{"compound": "Ni2SnSeS2", "space_group": "C2/m, #12", "method": "DFT (LDA)", "remark": "doubtful: it includes the strain energy of another functional's geometry", "mixing energy relative to SnNi2Se3 and SnNi2S3 in the P-3m1 structure [meV per atom]": 1.580}